Computed values

| compound | system | method | remark | quadrupole coupling C_Q of ¹¹⁵In [MHz] |
|---|---|---|---|---|
| amorphous oxide with a metal composition of In:Ga:Zn = 4:1:1 | In atom (bonded to 5 O and 1 H; to 6 O without the defect; 2.14 Å from the defect) at an O vacancy holding one H (charge +1; as H on metal; the missing O was bonded to 3 In and 1 Ga; nearest metals In at 2.2 Å, In at 2.2 Å, In at 2.3 Å, Ga at 2.4 Å and In at 3.1 Å) | LAK on r2SCAN geometries | such values missed their lab check, which had only other elements; a learned potential made the glass | -134 |